tetragonal ZnBaPF(100) slab (space group P4/nmm, no. 129), top layer ZnBaPF, then ZnBaPF
functional: DFT (r2SCAN)
tensile surface stress averaged over directions: 0.1 N/m

L10 PtZn (space group P4/mmm), (100) surface, ending in half a plane of Pt over Zn
functional: DFT (r2SCAN)
tensile surface stress averaged over directions: 1.8 N/m

CoAlSi (space group P21/m), (001) surface, ending in Al over CoSi
functional: DFT (r2SCAN)
tensile surface stress averaged over directions: 1.6 N/m

tetragonal Nb3P(100) slab (space group I-4, no. 82), top layer Nb, then P and Nb
functional: DFT (r2SCAN)
tensile surface stress averaged over directions: 3.6 N/m